Formula	Space group	System	Functional	Theoretical smallest direct gap [eV]
Br5 Na2 Rb3	I4/mmm	at 8 GPa	r2SCAN0	6.810
Li1 Na1 Nb2 O6	R3	uniaxially strained by +3% along [0001]	HSE06@PBE	5.233